Task: estimate the hybrid DFT (HSE06) result for lutetium pyrogermanate (P-1).
Answer: calculated smallest direct gap 5.55 eV and calculated band gap with SOC 5.44 eV

Task: estimate the hybrid DFT (HSE06) result for NbOsRbO6 (Cm).
Answer: calculated smallest direct gap 1.40 eV